Simulation summary

formula	symmetry	case	functional	remark	result
TiHf4C2N3	Immm	P atom occupying a C lattice site, substitution level 1/6	HSE06	-	electronic DOS in a window of about ±0.4 eV centered on the Fermi energy 0.266 states/eV per atom
AuSrP	I-4m2	neutral interstitial O, 30-site supercell	vdW-DF2	-	electronic DOS in a window of about ±0.4 eV centered on the Fermi energy 0.180 states/eV per atom
Cu3AsTe4	I-42m	-	GGA-PBEsol	-	electronic DOS in a window of about ±0.4 eV centered on the Fermi energy 0.423 states/eV per atom
Ir8Ru2Fe	Cm	-	HSE06	not the ground state	electronic DOS in a window of about ±0.4 eV centered on the Fermi energy 0.647 states/eV per atom; spin polarization around the Fermi energy 1.27 %; maximum atom-resolved spin moment 3.548 μB
WYO4	C2/c	neutral O vacancy defect (3-fold site), 24-site supercell	GGA-PBEsol	doubtful: the average over energy may be far from the value at the Fermi level itself, and can even change the other way	electronic DOS in a window of about ±0.4 eV centered on the Fermi energy 0.302 states/eV per atom
HfAlC2	P4/mmm	neutral Al-on-Hf antisite, 32-atom cell	LDA	-	electronic DOS in a window of about ±0.4 eV centered on the Fermi energy 0.523 states/eV per atom
L12 TiPt3	Pm-3m	Al substituting for Pt, 1 in 24	HSE06	-	electronic DOS in a window of about ±0.4 eV centered on the Fermi energy 0.534 states/eV per atom
Ag2CuAl	P4mm	-	HSE06	-	electronic DOS in a window of about ±0.4 eV centered on the Fermi energy 0.216 states/eV per atom
SnAg4Au4	I4/mmm	-	GGA-PBEsol	-	electronic DOS in a window of about ±0.4 eV centered on the Fermi energy 0.284 states/eV per atom
AlAg7	Fm-3m	Sn atom occupying an Al lattice site, substitution level 1/4	HISS	-	electronic DOS in a window of about ±0.4 eV centered on the Fermi energy 0.192 states/eV per atom
La2Ca4As3O2	I4/mmm	neutral interstitial H, 44-site supercell	HSE06	doubtful	electronic DOS in a window of about ±0.4 eV centered on the Fermi energy 0.152 states/eV per atom
Sn4CuRu	Fmmm	Cd atom occupying a Sn lattice site, substitution level 1/16	SOGGA	-	electronic DOS in a window of about ±0.4 eV centered on the Fermi energy 0.419 states/eV per atom
Pd5PtSr4P6	Immm	-	r2SCAN+SOC	-	electronic DOS in a window of about ±0.4 eV centered on the Fermi energy 0.339 states/eV per atom
LaScZn4	F-43m	-	TM	-	electronic DOS in a window of about ±0.4 eV centered on the Fermi energy 0.680 states/eV per atom
L12 GaFe3	-	Mo atom occupying a Ga lattice site, substitution level 1/8	r²SCAN	doubtful	electronic DOS in a window of about ±0.4 eV centered on the Fermi energy 0.579 states/eV per atom; spin polarization around the Fermi energy -35.20 %; total magnetic moment per cell 56.08 μB; maximum atom-resolved spin moment 2.569 μB
Ag4Pd5Pt	P4/mmm	neutral interstitial O, 40-site supercell	r²SCAN	-	electronic DOS in a window of about ±0.4 eV centered on the Fermi energy 0.734 states/eV per atom
rock-salt TiC	Fm-3m	-	LDA	-	electronic DOS in a window of about ±0.4 eV centered on the Fermi energy 0.165 states/eV per atom
Ta2TiK3O9	P-3m1	neutral Ti-on-Ta antisite defect, 30-site supercell	SOGGA11	-	electronic DOS in a window of about ±0.4 eV centered on the Fermi energy 0.482 states/eV per atom
Nb2Te	C2/m	-	BLYP	-	electronic DOS in a window of about ±0.4 eV centered on the Fermi energy 0.653 states/eV per atom
Ru6TaTi5	Immm	neutral Ta-on-Ru antisite defect (next to 2 Ta and 6 Ti), 24-site supercell	r²SCAN	doubtful: the average over energy may be far from the value at the Fermi level itself, and can even change the other way	electronic DOS in a window of about ±0.4 eV centered on the Fermi energy 0.339 states/eV per atom
Ti7Nb3Ga3Sb3	P-62m	neutral Sb vacancy, 32-atom cell	GGA-PBEsol	doubtful: the average over energy may be far from the value at the Fermi level itself, and can even change the other way	electronic DOS in a window of about ±0.4 eV centered on the Fermi energy 0.942 states/eV per atom
PtZrSe2Te2	P3m1	-	optB88-vdW	-	electronic DOS in a window of about ±0.4 eV centered on the Fermi energy 0.319 states/eV per atom
GaMnGe	P4/nmm	Re atom occupying a Ge lattice site, substitution level 1/8	r²SCAN	-	electronic DOS in a window of about ±0.4 eV centered on the Fermi energy 0.439 states/eV per atom; spin polarization around the Fermi energy -19.47 %; total magnetic moment per cell 24.81 μB; maximum atom-resolved spin moment 3.483 μB
Sc2Mn3Ge	P63/mmc	-	GGA-PBEsol	-	electronic DOS in a window of about ±0.4 eV centered on the Fermi energy 0.969 states/eV per atom; Voigt–Reuss–Hill shear modulus 74.75 GPa; Young's modulus (Voigt–Reuss–Hill average) 194.8 GPa; second-order elastic constant C11 254.8 GPa; second-order elastic constant C12 129.5 GPa; second-order elastic constant C13 102.3 GPa